{"compound": "ferroelectric orthorhombic HfO2", "system": "Si_Hf-V_O complex, charge -1, spin 1/2, on the O site with 3 Hf at a mean 2.10 Å, about C1 symmetry, nucleus: Hf with 7 O at 2.07 to 2.26 Å, 3.15 Å from the atom with the most spin", "method": "r2SCAN on HSE06 geometries", "remark": "the electron may be partly the host's own; the isotropic part lacks core polarization", "¹⁷⁷Hf isotropic hyperfine parameter a_iso [MHz]": -5.15, "dipolar ¹⁷⁷Hf hyperfine coupling constant T (A∥ = a_iso + 2T) [MHz]": 2.07}